Calculated properties

## homogeneous gas-phase protolytic reaction between WF4I2 and HI producing WF3I3 and HF
ωB97M-V//ωB97X-D3(BJ) results
remark: this method missed its lab check on activation energies
enthalpic barrier at 298 K from infinitely separated reactants along the singlet reaction path: 114.3 kJ/mol

## cubic (zinc-blende) ZnS(110) with H2S adsorbed two-thirds molecularly and one-third dissociatively as SH and H, at one molecule per surface Zn site, band of the S-H stretch of SH bonded to Zn (one mode per cell) at the reacting site before the step S-H* + MoO2Cl2 → S-MoO2Cl* + HCl, slab model with a cell area of 1.2 nm²
PBEsol results
remark: not checked against measurements
out-of-plane IR intensity per cell: 0.1 km/mol

## α-Al2O3 in R-3c, Mn on Al's site, charge 0, spin 2, about C1 symmetry, nucleus: O with 3 Al at 1.83 to 1.95 Å and 1 Mn at 1.97 Å, 1.97 Å from the atom with the most spin
HSE06 results
p-orbital spin population in the atom's PAW sphere: 0.044 electrons

## Mo2C in Pbcn, Ti_i
r2SCAN results
q_Bader(Ti): 1.14 e
local magnetic moment on Ti: 0 Bohr magnetons
defect relaxation volume: 14.1 Å³
nearest Ti–C separation: 2.26 Å
nearest Ti–Mo separation: 2.33 Å

## CF2CCHC(CF2)OH adsorbed on the Al/Cu-terminated (101) surface of θ-CuAl2
detailed balance with unit sticking on optB88-vdW//rev-vdW-DF2 results
remark: the same calculation in rev-vdW-DF2 missed its lab check on binding energies
log10 of the desorption rate constant in s⁻¹ at 200 °C: -6.0
log10 of the desorption rate constant in s⁻¹ at 300 °C: -1.6
log10 of the desorption rate constant in s⁻¹ at 400 °C: 1.5

## SiHCl3* dissociating to SiCl3* + H* on Co/Si-terminated CoSi(100) at 1.3 iPr-amd/nm², 1.56 nm² cell, iPr-amd: N,N'-diisopropylacetamidinate
harmonic transition-state theory on optB88-vdW//rev-vdW-DF2 results
remark: the same calculation in rev-vdW-DF2 missed its lab check on clean surfaces' barriers; any barrier to entering the layer is left out; may be too fast, as any rise to the separated fragments isn't counted
log10 γ (reaction probability per gas-phase collision with the surface, no blocking by the layer, 300 °C): -2.5

## CuAu-I ordered InGaAs2 in P-4m2, Be on Ga's site next to interstitial H, In and Ga in alternate (001) planes (the real alloy is mostly random), charge 0, atom: As with 1 H at 1.53 Å, 1 Ga at 2.47 Å and 2 In at 2.64 Å, 1.5 Å from the defect
PBEsol ΔSCF on r2SCAN geometries results
remark: such values missed their lab check; one k-point can split like atoms by about 0.3 eV
binding-energy shift of the As 3d photoemission peak from its position in the defect-free material: 0.43 eV

## aminated monoclinic HfO2(001) with 3.8 × 10¹⁴ cm⁻² bridging NH2 and 3.8 × 10¹⁴ cm⁻² bridging OH, F atom (in C4F5; bonded to C; F-C 1.36 Å) of reacted hexafluorobutadiene (split into C4F5 (on O) and F (on Hf)), 0.95 nm⁻² coverage
r2SCAN ΔSCF on r2SCAN+rVV10 geometries results
remark: not checked against measurements; the surface is metastable, as it has a lower form; other products may be lower
initial-state part of the F 1s shift (relative to F bonded to C in gaseous C4F6, F-C 1.35 Å): -0.93 eV

## GaSb in F-43m, Si_Ga substitutional defect at a 90° Shockley partial with Ga core, Burgers vector 1/6⟨112⟩, line along ⟨110⟩, glide plane (111), core structure: glide set, with the double-period reconstruction, one defect per 17.3 Å of line
HSE06 on r2SCAN geometries results
remark: the same calculation in r2SCAN missed its lab check in Si; includes the potential of a charged line, which depends on the cell; an electronic state is unsure
dislocation binding energy for a Fermi level 0.1 eV above the valence band maximum, positive if attractive: 0.58 eV
dislocation binding energy for a Fermi level 0.68 eV above the valence band maximum, positive if attractive: 0.58 eV

## MgZn3Se4 in P-43m, P_Se, alloy with ordered site occupancies
DD-RSH-CAM results
remark: a charge may not be stable; a further charge may be stable; this method missed its lab check
max. stable charge state q: 5 e

## bixbyite In2O3 in Ia-3, interstitial F, net spin 2 μB at charge +1 and 1 μB at charge 0
HISS + one-dimensional multiphonon theory with HSE06 coupling results
remark: the same atoms are lower as another defect; the host also self-traps holes; from an extrapolated curve; such values missed their lab check badly, and real capture can be far faster
direct MPE hole capture cross section at 300 K (initial charge 0): 1e-15 cm²

## 3/4-ML F-covered GaN(0001) (ML = one F per top Ga), ligand transfer F* + Hhfac → hfac* + HF, which hands hfac to a top Ga atom (originally bonded to 3 N and 3 F), in-plane supercell area: 1.40 nm2
transition-state theory on HSE06-D3(BJ)//r2SCAN+rVV10 results
remark: r2SCAN+rVV10 missed its lab check on barriers; a higher saddle may lie on the way; other bonds change too; the polar slab has an unscreened field; the products lie above the transition state
log10 of the rate constant (s⁻¹) from the adsorbed state at 150 °C: 8.7
log10 of the rate constant (s⁻¹) from the adsorbed state at 250 °C: 9.4
log10 of the rate constant (s⁻¹) from the adsorbed state at 350 °C: 9.9

## gas-phase protolysis Ni(EtCp)2 + N2H4 → Ni(NH2NH)(EtCp) + EtCpH, EtCpH: 1-ethylcyclopentadiene
transition-state theory with Eckart tunneling on ωB97M-V//ωB97X-D3(BJ) results
remark: this method missed its lab check on rates; needs a change of spin, so may be far slower
log10 of the high-pressure-limit rate constant (cm³ molecule⁻¹ s⁻¹) for the triplet pathway at 100 °C: -32.4
log10 of the high-pressure-limit rate constant (cm³ molecule⁻¹ s⁻¹) for the triplet pathway at 200 °C: -28.7
log10 of the high-pressure-limit rate constant (cm³ molecule⁻¹ s⁻¹) for the triplet pathway at 300 °C: -26.2
log10 of the high-pressure-limit rate constant (cm³ molecule⁻¹ s⁻¹) for the triplet pathway at 400 °C: -24.5

## SiH2I2 adsorbed on bare rutile-phase TiO2(110), molecular adsorption, coverage 0.87 nm⁻²
r2SCAN+rVV10 results
remark: not checked against measurements; depends on the slab's thickness; at best metastable, as a reacted form is lower in r2SCAN+rVV10
Ead (negative values indicate attraction to the surface): -0.90 eV

## HfZrO4 in Pc, C_O, on the O sublattice with 2 Hf and 2 Zr neighbours, average bond length 2.19 Å, total magnetization 1 μB for q = +5 and 0 μB for q = +4
HISS results
remark: it has rearranged away from the named sites; one charge is never the lowest (negative U); an unsure charge correction; a lower structure may be missing; such values missed their lab check
relaxation energy in charge state +5, from the equilibrium geometry of charge state +4: 1.67 eV
dimensionless Huang–Rhys coupling constant S for the defect relaxing in charge state +5 from its charge +4 geometry: 34
effective phonon energy at charge +5, +5/+4 configuration coordinate: 45 meV
relaxation energy in charge state +4, from the equilibrium geometry of charge state +5: 1.71 eV
dimensionless Huang–Rhys coupling constant S for the defect relaxing in charge state +4 from its charge +5 geometry: 32
effective phonon energy at charge +4, +5/+4 configuration coordinate: 49 meV

## ZB InP, P_i, charge +1, Cs symmetry, local vibrational mode: the 3rd highest of 7 found about its light atoms, mostly of atoms other than the defect's P
r2SCAN results
mode frequency (harmonic): 375 1/cm
vibrational wavenumber in the harmonic approximation using a cell with 64 sites and a single k point: 374 1/cm

## solid Fe(C9H11O)(C5H5) (C9H11O has SMILES CCCC([O-])=C1C=CC=C1), P212121 molecular crystal, primitive cell of 4 formula units
PBE0-D4//rev-vdW-DF2 results
remark: the same calculation in rev-vdW-DF2 missed its lab check on differences between like compounds; melting and decomposition are ignored; this method overstates metal-organics' vapor pressures, on average over tenfold
log10 of the 25 °C saturation vapor pressure in Pa: 0.0
log10 of the 75 °C saturation vapor pressure in Pa: 2.4
log10 of the 125 °C saturation vapor pressure in Pa: 4.2
log10 of the 175 °C saturation vapor pressure in Pa: 5.5
solid–vapour equilibrium temperature at 1 Torr: 342 K

## reaction Ti(N(CH3)2)3(Cp)* → Ti(CH3NCH2)(N(CH3)2)2(Cp)* + H* on Si-terminated TiSi(210) (axes b < c < a)
RPBE//rev-vdW-DF2 results
remark: this method puts whole depositions too far uphill
energy change of the surface reaction, each species adsorbed on its own: 1.12 eV

## the aqueous cleavage of the Si-O bond of SiF3-OSi(OH)3 (a cluster model of SiO2) by HF2⁻, 4 further explicit waters, etchant at 1 mol/L, associative path
ωB97M-V/C-PCM//B3LYP-D4 results
remark: this method missed its lab check
free energy of the pre-reaction complex with respect to the isolated reactants at 25 °C: 0.2 kJ/mol
relative Gibbs energy of intermediate 1 (adduct, 25 °C, separated reactants = 0): -33.0 kJ/mol
ΔG_TS2 (Si-F bond forming + H transfer, T = 25 °C, relative to the free reactants): -7.9 kJ/mol
free energy of intermediate 2 (an adduct) with respect to the isolated reactants at 25 °C: -24.6 kJ/mol
Gibbs energy of the third reaction intermediate (adduct) minus the summed Gibbs energies of the individual reactants at 25 °C: -49.6 kJ/mol
relative Gibbs energy of TS4 (Si-O bond breaking, 25 °C, separated reactants set to zero): -31.1 kJ/mol

## reaction Ru(acac)2(CO)2* → Ru(acac)(CO)2* + acac* on Ru(10-15), acac: acetylacetonate
optB88-vdW//rev-vdW-DF2 results
remark: the same calculation in rev-vdW-DF2 missed its lab check; the barrier may be far too high, as the path may not begin at the reactant's lowest pose; DFT didn't follow the whole path
activation energy from the adsorbed reactant: 0.22 eV

## aqueous conversion of [Ge(C7H4O3)(OH)3]⁻ (trigonal bipyramidal, singlet, ligand bound by 1 carboxyl O and 1 phenolic O) to [Ge(C7H5O3)(OH)4]⁻ (trigonal bipyramidal, singlet, ligand bound by 1 carboxyl O, protonated at phenolic O), balanced by liquid water; ligand, in any protonation state: salicylate
LC-ωPBE-D3(BJ)/SMD//B3LYP-D4 with no outer waters results
remark: not checked against measurements
ΔG° at 25 °C: 3.3 kJ/mol

## Ti2N in P4_2/mnm, Br bound to the N vacancy, nearest neighbors of Br: 6 Ti
r2SCAN results
remark: rough, from a coarse k-mesh
defect relaxation volume: 18.7 Å³

## perovskite BaZrO3 with 1 Zn for Ba in 8 formula units, stress-free, space group P1, pseudocubic axes a ≤ b ≤ c, single domain at 0 K and fixed strain
r2SCAN+rVV10 with PBEsol's Born charges and ε∞ results
remark: this method missed its lab check; the cell is polar, so this may be a frozen ferroelectric's response
mean static dielectric constant ε0: 34.3
static dielectric tensor component εaa: 34.6
static relative permittivity along the b axis: 34.9
static k value in the c direction: 33.4

## gaseous ZrCp(OH), name: (cyclopentadienyl)(hydroxo)zirconium
binary-encounter-Bethe (BEB) theory on G0W0 levels//ωB97X-D3(BJ) results
remark: not checked against measurements
total electron-impact ionization cross section Q_ion(8 eV): 1.02 Å²
total electron-impact ionization cross section Q_ion(10 eV): 2.20 Å²
total electron-impact ionization cross section Q_ion(12 eV): 3.63 Å²
total electron-impact ionization cross section Q_ion(15 eV): 6.15 Å²
total electron-impact ionization cross section Q_ion(20 eV): 10.3 Å²
total electron-impact ionization cross section Q_ion(30 eV): 15.8 Å²

## Re at the coincidence interface of Cu(111) with N-terminated WC-type TaN(0001), one solute atom per 0.66 nm², matched at 4:3 surface cells, rotated by 30°, TaN strained by -0.6% and -0.6%
PBEsol results
remark: the same calculation in r2SCAN missed its lab check; an idealized interface, with no sites tried inside the TaN; the fracture surfaces are metastable
free-surface minus interface segregation energy per solute atom (Rice-Wang, negative = embrittling), with the solute on the TaN fracture surface: -0.36 eV

## reaction Si2H6* + Br* → SiH3SiH2* + HBr* on Mo(321) precovered with 6.3 Br per nm², periodic surface cell of 1.11 square nanometres
r2SCAN+rVV10//rev-vdW-DF2 results
remark: not checked against measurements; an adsorbed state may be short-lived; it may split as it lands; the layer rearranges into a higher form than its reference, and a lower one may exist
energy change of the surface reaction, each species adsorbed on its own: 0.89 eV

## the aqueous cleavage of the Al-N bond of AlCl2(H2O)-NHAl(OH)2(H2O) (a cluster model of AlN) by HF with H3O⁺, 3 further explicit waters, etchant at 1 mol/L, its parts already together, a path on which the metal first binds the new group
ωB97M-V/C-PCM//B3LYP-D4 results
remark: this method missed its lab check; includes the metal's uptake of water; the metal may hold too few waters; forms with a further bridge, which can be much lower, were left out
free energy of the pre-reaction complex with respect to the isolated reactants at 25 °C: -62.0 kJ/mol
ΔG of TS1 for Al-F bond formation at 25 °C with respect to the separate reactants: -57.0 kJ/mol
Gibbs free energy of the intermediate (bond intact, new non-water ligand on the metal) relative to the separated reactants at 25 °C: -107.5 kJ/mol
free energy of the second transition state (Al–N bond breaking) relative to the isolated reactants at 25 °C: -50.4 kJ/mol
free energy of the product complex with respect to the isolated reactants at 25 °C: -153.0 kJ/mol

## reaction Al(acac)Cl* → AlCl* + acac* on Al-terminated NiAl(100), acac: acetylacetonate
RPBE//rev-vdW-DF2 results
remark: this method puts whole depositions too far uphill
energy change of the surface reaction, each species adsorbed on its own: -0.14 eV

## oxidation of the Si–C bond in low-k OSG (modeled as a Si(OH)2F-CH3 cluster) by H2SO5 in water, 1 mol dm⁻³ preassociated etchant, 3 further water molecules treated explicitly, oxidation in more than one elementary step
ωB97M-V/C-PCM//B3LYP-D4 results
remark: this method missed its lab check; the change with temperature is unreliable; probably too high, as this functional overestimates saddles with a long O-O bond
per-bond log10 TST rate (rate in s⁻¹) for 1 M preassociated etchant at T = 80 °C: -9.6
per-bond log10 TST rate (rate in s⁻¹) for 1 M preassociated etchant at T = 130 °C: -8.0

## Pd in place of one Rh atom in the top plane of the Rh(100) surface
rev-vdW-DF2 results
z(Pd) − z(top atoms of clean surface): 0.12 Å
off-center displacement of Pd: 0.12 Å
shortest Pd–Rh distance: 2.73 Å
Bader net atomic charge Q(Pd): -0.11 e
maximal displacement magnitude among host atoms: 0.04 Å

## Co in P6_3/mmc, tensile loading in the [10-11] direction, uniaxial stress state
r2SCAN results
true tensile stress at 1% strain: 1.58 GPa
true tensile stress at 2.5% strain: 4.29 GPa
true tensile stress at 3.8% strain: 6.16 GPa
true tensile stress at 4.4% strain: 6.92 GPa
true tensile stress at 5% strain: 7.60 GPa
true tensile stress at 5.6% strain: 8.03 GPa

## C on Si's site with added H near the interface of nitrided SiO2 on 4H-SiC(11-20), 0.9 Å into the 4H-SiC from interface 1
TASK results
remark: one site in one model; shallow levels aren't counted; the passivant doesn't stay bonded at the defect
equilibrium charge state for EF = E_VBM of 4H-SiC: 1 e
stable charge state for EF at the 4H-SiC conduction band minimum: -1 e